Computed values

compound  symmetry  system  method  remark  result
Ga$_2$O$_3$ in the amorphous state  -  O atom (neighbours Ga at 1.79 Å (which has 4 O), Ga at 1.87 Å (5 O), Ga at 2.02 Å (4 O); 2.72 Å from the defect) at an O vacancy holding one H (charge 0; as H on metal; the missing O was bonded to 3 Ga; nearest metals Ga at 1.5 Å, Ga at 1.7 Å, Ga at 2.7 Å, Ga at 2.8 Å and Ga at 3.4 Å)  HSE06 on r2SCAN geometries  not checked against measurements; a learned potential made the glass; this form is never the stable one in HSE06  ¹⁷O isotropic hyperfine coupling constant -49.6 MHz; ¹⁷O hyperfine tensor eigenvalue closest to zero -40.2 MHz; intermediate-magnitude principal component of the oxygen-17 hyperfine interaction -40.3 MHz; largest-magnitude principal component of the oxygen-17 hyperfine interaction -68.3 MHz
clean α-quartz SiO$_2$(0001) with its dangling bonds closed by Si-O-Si linkages  -  reaction ZrCl4 → ZrCl3* + Cl* (dissociative adsorption), 1.44 nm² cell  rev-vdW-DF2//r2SCAN+rVV10  r2SCAN+rVV10 missed its lab check on barriers; another bond may react more easily; may be largely strain  activation barrier for the reverse reaction -0.01 eV
cubic MgZn$_7$Se$_8$  F$\bar{4}$3m  $\mathrm{Ru_{i}}$ defect, an ordered alloy  DD-RSH-CAM  a lower state may be missing; this method missed its lab check on levels  ZPL of the conduction-band-to-defect transition (initial charge state +2) 1.98 eV; E$_{rel}$ (e⁻ capture at q = +2) 0.53 eV; mean energy of the phonons coupled to electron capture by a center of charge +2 22 meV; S (Huang–Rhys, lower bound) for e⁻ capture at q = +2 24.7; classical ΔE$_b$ for nonradiative electron capture at charge +2 0.99 eV; PL peak position for radiative electron capture by the +2 charge state 1.45 eV
amorphous In-Ga-Zn oxide (In:Ga:Zn = 2:3:1)  -  O atom (neighbours Zn at 1.92 Å (which has 4 O), Ga at 1.95 Å (4 O), In at 2.19 Å (5 O), In at 2.46 Å (6 O); 2.85 Å from the defect) at an O vacancy (charge 0; the missing O was bonded to 1 In and 2 Ga; nearest metals Ga at 1.6 Å, In at 1.7 Å, Ga at 2.2 Å, Zn at 2.9 Å and In at 3.1 Å), 1 eV broadening, energy scale calibrated to ZnO's measured peak  r2SCAN with a full core hole  not checked against measurements; a learned potential made the glass  absolute height of the 1st of 3 peaks in the oxygen K-edge absorption spectrum 1.27 Mb; O K-edge XAS peak cross-section (peak 2 of 3) 0.89 Mb; maximum cross-section of the 3rd of 3 peaks in the O K-edge absorption spectrum 0.67 Mb
ZrCl$_4$ on bare germanium(111), (2×2) with adatoms and rest atoms  -  coverage 0.60 per nm², intact  rev-vdW-DF2//r2SCAN+rVV10  the same calculation in r2SCAN+rVV10 missed its lab check  adsorption energy (negative if bound) -0.84 eV
β-Si$_3$N$_4$  P6$_3$/m  $\mathrm{Pb_{Si}}$ defect, charge -1, spin 1/2, about Cs symmetry, nucleus: Si with 4 N at 1.66 to 1.77 Å, 3.08 Å from the atom with the most spin, mean of 2 alike  r2SCAN on HSE06 geometries  this charge is never the stable one; the isotropic part lacks core polarization  Fermi-contact hyperfine coupling a for silicon-29 5.34 MHz; anisotropic part b of the silicon-29 hyperfine interaction (where A∥ = a + 2b) -1.25 MHz
fully strained Al$_{0.25}$Ga$_{0.75}$N on (0001) GaN  -  Ga atom (bonded to 1 H at 1.67 Å and 3 N at 1.92 to 1.93 Å; bonded to the added H; 0.9 Å into the GaN from the interface at the Ga face (0001) of GaN) at an N vacancy with added H (charge 0; 0.9 Å into the GaN from the interface at the Ga face (0001) of GaN) in a stack  PBEsol ΔSCF on HSE06 geometries  atoms' shifts narrowly missed their lab check; one small model of the interface; the alloy is an ordered stand-in  shift in the gallium 2p core-electron binding energy from its mean inside the pristine GaN 0.31 eV; initial-state contribution to the Ga 2p core-level shift relative to the mean line position inside defect-free GaN 0.54 eV; screening contribution to the Ga 2p core-level shift, referenced to the average inside the GaN without the defect -0.23 eV
fragmentation of gaseous ScCl$_2$(NiPr$_2$) into ScCl$_2$ and NiPr$_2$⁻ upon electron capture  -  -  r2SCAN-D4//ωB97X-D3(BJ)  not checked against measurements  thermochemical reaction threshold ΔE(0 K) 3.26 eV
adsorbate-free Ru(0001)  -  band of the antisymmetric W-F stretch of F bonded to W (one mode per cell) at the reacting site after the step WF5* → WF4* + F* (earlier: WF6 dissociates at its bond to F), 1.0 nm² cell  DFT (PBEsol)  the product may have lower forms  average length of the stretching bonds 1.847 Å
the reaction Al(CH3)2Cl* + ZrF4* → Al(CH3)2ClF* + ZrF3* on Al-terminated D023-ZrAl3(110)  -  -  harmonic transition-state theory on rev-vdW-DF2  this method missed its lab check on barriers; only an estimate, as no saddle converged; further bonds break past the saddle  log10 of the forward rate coefficient in s⁻¹ per surface site at 200 °C, for unit coverages of the reactants -1.3; log10 of the forward rate coefficient in s⁻¹ per surface site at 300 °C, for unit coverages of the reactants 1.3; log10 of the forward rate coefficient in s⁻¹ per surface site at 400 °C, for unit coverages of the reactants 3.1; log10 of the reverse rate constant in s⁻¹ at 300 °C, per site at unit coverages 5.4
Si on Hf's site near the interface of HfO2/SiO2 on Si(001)  -  0.2 Å into the amorphous SiO2 from interface 3, the second interface of SiO2 with HfO2, at a site bonded to 6 O, Fermi level at the VBM of Si, against Si and hcp Hf  hybrid DFT (HSE06)  one site in one model; a hybrid's energy for a metal is a doubtful reference; not checked against measurements  formation energy for a defect charge of 0 3.42 eV
hexagonal La$_2$O$_3$  P$\bar{3}$m1  $\mathrm{V_{O}}$–$\mathrm{Hf_{La}}$, charge +3, on the O site with 4 La at 2.37 to 2.45 Å  DFT (r2SCAN)  -  mean Bader charge per atom for 4 La atoms lying 4.0 Å from the defect center 2.10 e; mean Bader charge per atom for 3 La atoms lying 4.7 Å from the defect center 2.11 e; net atomic charge from Bader analysis for one La atom 4.9 Å from the center of the defect 2.10 e
the reaction Cu(dmap)2(g) + 2 [Al(CH3)2Cl]2(g) → Cu(s) + 2 Al(dmap)(CH3)2(g) + 2 Al(CH3)Cl2(g) + 2 CH3(g)  -  dmap: 1-dimethylamino-2-propoxide  ωB97M-V with measured sublimation enthalpies  this method missed its lab check  change in enthalpy on reaction, ΔH, at 298 K 1.70 eV
rutile TiO$_2$  -  $\mathrm{Mg_{Ti}}$–$\mathrm{Al_{Ti}}$, charge 0, spin 1/2, about C1 symmetry, nucleus: O with 1 O at 1.33 Å, 1 Al at 1.94 Å, 1 Mg at 2.29 Å and 1 Ti at 2.63 Å, 1.33 Å from the atom with the most spin  hybrid DFT (HSE06)  a lower, rearranged state exists  ¹⁷O Fermi contact term -40.4 MHz; uniaxial hyperfine constant b of the oxygen-17 nucleus (A∥ = a + 2b) -78.0 MHz; spin density integrated over the atom's Voronoi cell 0.431 electrons; s-orbital spin population in the atom's PAW sphere 0.008 electrons; site-projected net spin of p character (PAW sphere) 0.362 electrons
amorphous In-Ga oxide (In:Ga = 1:2)  -  O atom (bonded to 2 In and 1 Ga; 3.36 Å from the defect) at an O vacancy (charge 0; the missing O was bonded to 3 In and 1 Ga; nearest metals In at 1.7 Å, Ga at 2.1 Å, In at 2.3 Å, In at 2.4 Å and Ga at 3.0 Å)  DFT (r2SCAN)  not checked against measurements; a learned potential made the glass; with the core hole its sign may differ  ΔE$_B$(O 1s, initial state) with respect to the pristine-film O average 0.19 eV; ΔE$_B$(O 1s, initial state) with respect to the same site in the defect-free cell 0.14 eV
indium zinc oxide (amorphous, 1 In per 1 Zn)  -  O atom (bonded to 4 In; 3.40 Å from the defect) at interstitial H (charge +1; as a hydroxyl; nearest metals In at 2.6 Å, In at 2.7 Å, In at 2.7 Å, In at 2.8 Å and In at 2.9 Å)  DFT (r2SCAN)  such values missed their lab check; a learned potential made the glass  oxygen-17 quadrupolar coupling C_Q 2.88 MHz; electric field gradient asymmetry parameter 0.61